DFT results

DFT-r2SCAN gives Ca2Pd5Au12 in R-3m an enthalpy of formation of -0.3 eV per atom.
DFT-r2SCAN gives VNiGa2 in P4/mmm an enthalpy of formation of -0.3 eV per atom.
r2SCAN+rVV10 gives VS4I in P-1 an enthalpy of formation of -0.5 eV per atom.
DFT-r2SCAN gives Na6(AsF6)F6 in P-1 an enthalpy of formation of -2.6 eV per atom.
As measured, SrSeO3 (phase not stated) has a formation enthalpy of -250.4 kcal/mol (298 K). DFT-r2SCAN predicts that SrSeO3 in P1 has an enthalpy of formation of -2.0 eV per atom.
r2SCAN+rVV10 gives C9H21Bi in Pc an enthalpy of formation of -0.1 eV per atom.
DFT-r2SCAN predicts that InSb4F13 in I-4 has an enthalpy of formation of -2.4 eV per atom.
DFT-r2SCAN predicts that La5CoPb3 in P63/mcm has an enthalpy of formation of -0.6 eV per atom.
DFT-r2SCAN predicts that MgGa6Sn in P4/mmm has an enthalpy of formation of 0.1 eV per atom.
DFT-r2SCAN predicts that ZrNi3 in R-3m has an enthalpy of formation of -0.4 eV per atom.
DFT-r2SCAN predicts that SrAgHg2F8 in I-4m2 has an enthalpy of formation of -2.1 eV per atom.
DFT-r2SCAN gives BaGaSi in P-6m2 an enthalpy of formation of -0.6 eV per atom.